Computed values

Compound	Space group	System	expt.	Method	Result
double perovskite Sr2YSbO6	-	-	-	r2SCAN	formation enthalpy -2.9 eV/atom
RbLuW2O8	P-3m1	-	-	r²SCANh	formation enthalpy -2.7 eV/atom
orthorhombic lanthanum borate	-	gap: HSE06, wavelength: 589, thickness: 500	refractive index 1.882 (at 589 nm, greatest principal value)	r²SCAN with independent particles and HSE06's gap, at long wavelengths	static refractive index in the independent-particle approximation 1.83; static birefringence Δn (IPA) 0.070
Au3TaSe4	P-43m	-	-	r²SCAN+rVV10	net spin moment 0.0 μB per atom